Computed values

formula & space group & functional & bulk modulus B [GPa] \\
\hline
PtRhZr & P6$_3$/mmc & r2SCAN meta-GGA & 210 \\
AuRbBr$_4$ & P2$_1$/c & r2SCAN+rVV10 & 14 \\
HfSc$_2$S$_4$ & Cmmm & r2SCAN meta-GGA & 79 \\
Ti3RuIr2 & P4/mmm & r2SCAN meta-GGA & 233 \\
InCuNb$_4$C$_2$ & P$\bar{6}$m2 & r2SCAN meta-GGA & 182 \\
SrB$_2$S$_4$ & R$\bar{3}$ & r2SCAN meta-GGA & 29 \\
CrNaP$_2$O$_7$ & P2$_1$/c & r2SCAN+U & 88 \\
Ru$_4$BaAs$_{12}$ & Im$\bar{3}$ & r2SCAN meta-GGA & 131 \\